Q: What does DFT (r2SCAN) give for ordered MgIn0.5Al0.5 (space group #123)?
A: The resistivity–mean free path product along the worst axis is 9.94 ×10⁻¹⁶ Ω m².

Task: estimate the DFT (r2SCAN) result for Nb4CuGaC2 (space group P-6m2).
Answer: resistivity–mean free path product along the worst axis 48.3 ×10⁻¹⁶ Ω m²

Task: estimate the DFT (r2SCAN) result for Y8As3PSe4 (space group R-3m).
Answer: resistivity–mean free path product along the worst axis 23.6 ×10⁻¹⁶ Ω m²

Q: What does DFT (r2SCAN) give for ScHf2Zr (space group #160)?
A: The resistivity–mean free path product along the worst axis is 17.5 ×10⁻¹⁶ Ω m².

Task: estimate the DFT (r2SCAN) result for Pt3AgP (space group #12).
Answer: resistivity–mean free path product along the worst axis 21.3 ×10⁻¹⁶ Ω m²

Q: What does DFT (r2SCAN) give for Sr2IrZn3Ge4 (space group P-4m2)?
A: The resistivity–mean free path product along the worst axis is 28.4 ×10⁻¹⁶ Ω m².

Q: What does DFT (r2SCAN) give for ordered MgIn0.75Al0.25 (space group #123)?
A: The resistivity–mean free path product along the worst axis is 10.2 ×10⁻¹⁶ Ω m².

Q: What does DFT (r2SCAN) give for La2Cu4AsP3 (space group #115)?
A: The resistivity–mean free path product along the worst axis is 178 ×10⁻¹⁶ Ω m².

Task: estimate the DFT (r2SCAN) result for YNi2Al5 (space group #71).
Answer: resistivity–mean free path product along the worst axis 16.1 ×10⁻¹⁶ Ω m²

Task: estimate the DFT (r2SCAN) result for Ti6ZnBi2 (space group #189).
Answer: resistivity–mean free path product along the worst axis 67.5 ×10⁻¹⁶ Ω m²

Q: What does DFT (r2SCAN) give for YNiSi (space group #62)?
A: The resistivity–mean free path product along the worst axis is 24.8 ×10⁻¹⁶ Ω m².

Task: estimate the DFT (r2SCAN) result for ZrNbGe (space group #129).
Answer: resistivity–mean free path product along the worst axis 27.9 ×10⁻¹⁶ Ω m²

Q: What does DFT (r2SCAN) give for HfZrPd2Cu2In2 (space group P-4m2)?
A: The resistivity–mean free path product along the worst axis is 17.7 ×10⁻¹⁶ Ω m².

Task: estimate the DFT (r2SCAN) result for SrPtIn3 (space group #107).
Answer: resistivity–mean free path product along the worst axis 17.7 ×10⁻¹⁶ Ω m²

Task: estimate the DFT (r2SCAN) result for GdNi3 (space group #166).
Answer: resistivity–mean free path product along the worst axis 19.3 ×10⁻¹⁶ Ω m² and transport spin polarisation -8 %

Task: estimate the DFT (r2SCAN) result for V2WCr6 (space group #148).
Answer: resistivity–mean free path product along the worst axis 14.1 ×10⁻¹⁶ Ω m²

Task: estimate the DFT (r2SCAN) result for Ca3PdGa3Sn2 (space group P-62m).
Answer: resistivity–mean free path product along the worst axis 25.6 ×10⁻¹⁶ Ω m²

Task: estimate the DFT (r2SCAN) result for HfCoCu (space group Cmcm).
Answer: resistivity–mean free path product along the worst axis 14.5 ×10⁻¹⁶ Ω m²

Task: estimate the DFT (r2SCAN) result for Fe2Ir (space group C2/m).
Answer: resistivity–mean free path product along the worst axis 13.0 ×10⁻¹⁶ Ω m² and transport spin polarisation 58 %

Task: estimate the DFT (r2SCAN) result for NiPd2Al3 (space group #123).
Answer: resistivity–mean free path product along the worst axis 10.2 ×10⁻¹⁶ Ω m²

Task: estimate the DFT (r2SCAN) result for TiRu6Ga5 (space group Cmmm).
Answer: resistivity–mean free path product along the worst axis 11.8 ×10⁻¹⁶ Ω m²

Task: estimate the DFT (r2SCAN) result for InTi5S8 (space group #12).
Answer: resistivity–mean free path product along the worst axis 121 ×10⁻¹⁶ Ω m²

Q: What does DFT (r2SCAN) give for MgPd5Al2 (space group #55)?
A: The resistivity–mean free path product along the worst axis is 26.6 ×10⁻¹⁶ Ω m².

Q: What does DFT (r2SCAN) give for La2Ni16Ga (space group #160)?
A: The resistivity–mean free path product along the worst axis is 20.5 ×10⁻¹⁶ Ω m² and the transport spin polarisation is 61 %.

Q: What does DFT (r2SCAN) give for ordered Mg0.625Zn0.375 (space group #139)?
A: The resistivity–mean free path product along the worst axis is 10.2 ×10⁻¹⁶ Ω m².

Q: What does r²SCAN+rVV10 give for Y4PtAsTe2 (space group #10)?
A: The resistivity–mean free path product along the worst axis is 34.0 ×10⁻¹⁶ Ω m².

Task: estimate the DFT (r2SCAN) result for Mn3RhPd12 (space group #123).
Answer: resistivity–mean free path product along the worst axis 14.6 ×10⁻¹⁶ Ω m² and transport spin polarisation 45 %

Task: estimate the DFT (r2SCAN) result for Pd5AlSb (space group #123).
Answer: resistivity–mean free path product along the worst axis 37.7 ×10⁻¹⁶ Ω m²

Q: What does DFT (r2SCAN) give for AgRuO3 (space group Pmmm)?
A: The resistivity–mean free path product along the worst axis is 20.6 ×10⁻¹⁶ Ω m².

Q: What does DFT (r2SCAN) give for La2Zn (space group C2/m)?
A: The resistivity–mean free path product along the worst axis is 21.6 ×10⁻¹⁶ Ω m².

Task: estimate the r²SCAN+rVV10 result for Ba4PtAu (space group C2/c).
Answer: resistivity–mean free path product along the worst axis 44.2 ×10⁻¹⁶ Ω m²

Q: What does DFT (r2SCAN) give for ordered Hg0.5Zn0.5F3 (space group #2)?
A: The resistivity–mean free path product along the worst axis is 169 ×10⁻¹⁶ Ω m².